First-principles data

HSE06+D3 run on As2O3 (R3m) finished: calculated band-gap energy = 4.45 eV; vs observed: As2O3 (phase not stated): band gap = 4.0 eV (approximate value)
HSE run on NaBa3Sc2InAs2O5 (I-4m2) finished: calculated band-gap energy = 1.69 eV